Calculated properties

orthorhombic Li₂HOI(001) surface (Pnma), film 9.7 angstroms in thickness; GGA-PBEsol; distance between the film's outermost nuclei 9.044 Å; shortest distance between two atoms 0.972 Å
trigonal Ga₂CO (P3m1); GGA-PBE (remark: without LO-TO splitting); highest zone-center phonon 637 cm⁻¹